Computed values

1. gas-phase dissociative electron attachment e⁻ + CrMe2 → CrMe + CH3⁻: r2SCAN-D4//ωB97X-D3(BJ) (remark: not checked against measurements) thermochemical threshold E_th(0 K) 2.06 eV